* MnGaGe in P4/nmm, Sn substituting for Ge, 1 in 8: r2SCAN meta-GGA lattice constant a 4.075 Å, lattice constant c 5.931 Å, mean distance from the doped site to its 9 nearest neighbours 2.805 Å, change in volume per atom 2.551 %
* La2Pt4SnSi3 in C222, Ga substituting for Si (5-fold site), 1 in 9: r2SCAN meta-GGA lattice constant a 6.280 Å, lattice constant b 6.186 Å, lattice constant c 10.05 Å, mean distance from the doped site to its 5 nearest neighbours 2.637 Å, change in volume per atom 0.872 %
* WCuO₄ in P2₁/c, Nb_W, 1 in every 4 substituted: r2SCAN meta-GGA (remark: not the ground state) lattice constant a 5.413 Å, lattice constant b 4.637 Å, lattice constant c 5.622 Å, mean distance from the doped site to its 6 nearest neighbours 1.993 Å, change in volume per atom -0.569 %
* Nb₂ZrHfN₄ in P3m1, Bi_Nb (site 1 of 2), 1 in every 8 substituted: r2SCAN meta-GGA lattice constant a 3.104 Å, lattice constant c 11.08 Å, mean distance from the doped site to its 6 nearest neighbours 2.428 Å, change in volume per atom 3.050 %
* SrKBrI₂ in Cmcm, S_Br, with 16.7% sulfur: HSE06 hybrid DFT lattice constant a 4.770 Å, lattice constant b 15.61 Å, lattice constant c 11.22 Å, mean distance from the doped site to its 4 nearest neighbours 3.193 Å, change in volume per atom -0.197 %
* Cr₁₃Mo₃ in Amm2, chromium-site vanadium (site 3 of 7), 1 in every 26 substituted: r2SCAN meta-GGA lattice constant a 5.814 Å, lattice constant b 8.202 Å, lattice constant c 8.230 Å, change in volume per atom 0.376 %
* WTi₃Ge₄Si₄ in P2, Nb_Ti (next to 6 Ge, 4 Si, 2 Ti and 2 W), 1 in every 6 substituted: r2SCAN meta-GGA lattice constant a 6.040 Å, lattice constant b 4.838 Å, lattice constant c 6.058 Å, mean distance from the doped site to its 14 nearest neighbours 2.896 Å, change in volume per atom 0.539 %
* BiCd₂AcO₆ in R3, N_O (site 1 of 2), 1 in every 18 substituted: r2SCAN meta-GGA lattice constant a 5.859 Å, lattice constant c 15.45 Å, mean distance from the doped site to its 4 nearest neighbours 2.412 Å, change in volume per atom 0.452 %
* Cd5STe4 in I-4m2: r2SCAN meta-GGA lattice constant a 4.554 Å, lattice constant c 31.87 Å
* ordered ScAs₀.₅Sb₀.₅ in P6₃/mmc: r2SCAN meta-GGA lattice constant a 3.996 Å, lattice constant c 13.31 Å
* RbFr₄Br₅ in Immm: HSE06 hybrid DFT lattice constant a 5.214 Å, lattice constant b 7.419 Å, lattice constant c 26.21 Å, density 4.510 g/cm³, mean distance to the nearest neighbour 3.655 Å, shortest distance between two atoms 3.551 Å
* PtCuAl6 in Pmmm, Zn substituting for Al (site 1 of 3), 1 in 24: r2SCAN meta-GGA lattice constant a 2.787 Å, lattice constant b 5.561 Å, lattice constant c 7.703 Å, mean distance from the doped site to its 12 nearest neighbours 2.834 Å, change in volume per atom -0.261 %